Simulation summary

compound  space group  functional  Ni local moment [μB]
C₂₄H₃₂N₁₀NiO₁₀  P1̄, triclinic  r²SCAN+rVV10  1.66